- O6Ti2W (P-31m): DFT-r2SCAN calculated VBM-to-CBM gap of the insulating spin channel 3.05 eV